HSE06 run on H₂LiN (C2, No. 5), neutral lithium-site vacancy (V_Li) (4-fold site), 32-atom simulation cell finished: calculated largest spacing between adjacent energy levels near the Fermi level = 3.783 eV, calculated occupied-unoccupied gap = 0.128 eV, net magnetic moment of the simulation cell (spin only) = 1 Bohr magnetons, max. atomic spin moment ms = 0.196 Bohr magnetons
PBEsol run on copper (Cu) (Fm3̄m, No. 225), (111) slab, 16.5 Å thick layer finished: D(E) averaged from about 0.2 eV below to about 0.2 eV above EF = 0.310 states/eV per atom
r²SCAN run on alpha-cristobalite silicon(IV) oxide(001) surface (P4₁2₁2, No. 92), 5.3 Å thick layer (remark: doubtful: it includes the strain energy of another functional's geometry) finished: surface formation energy = 2.19 J/m^2 [experiment: SiO2 (amorphous): mean surface energy 0.27 J/m² (surface enthalpy)]
PBEsol run on Al₂GaIn₃N₆ (Cm, No. 8) finished: formation energy = -0.48 eV per atom
PBE run on AlILiP (R3m, No. 160) finished: formation energy = -0.21 eV per atom
HSE06@PBE run on γ-lithium metaaluminate(001) surface, 6.3 Å thick layer finished: IP = 7.69 eV
HSE06@PBE run on β-trigermanium tetranitride(0001) surface (P6₃/m, No. 176), 6.2 Å thick layer finished: IP = 7.02 eV
LDA run on ordered Zr₀.₅Ti₀.₅Se₂ (P2/m, No. 10), ultrathin sheet, 1L (remark: doubtful) finished: D(E) averaged from about 0.2 eV below to about 0.2 eV above EF = 0.180 states/eV per atom
PET-OMAD-S (machine-learned potential) run on calcium subnitride (Ca₂N) (R3̄m, No. 166) finished: formation energy = -0.84 eV per atom
LDA run on AgPt₂Zn (P4/mmm, No. 123) finished: D(E) averaged from about 0.4 eV below to about 0.4 eV above EF = 0.478 states/eV per atom
PBEsol run on CoGeNiSi(100) surface (P2₁, No. 4), 9.0 Å thick layer finished: mean nearest-neighbour (NN) spacing = 2.279 Å, distance between the top and bottom atomic planes of the slab = 8.383 Å, minimum distance between any two atoms = 2.195 Å
MACE-MPA-0 (machine-learned potential) run on InGaAlAsSb2 (C222) finished: Debye temperature derived from elastic moduli = 186.5 K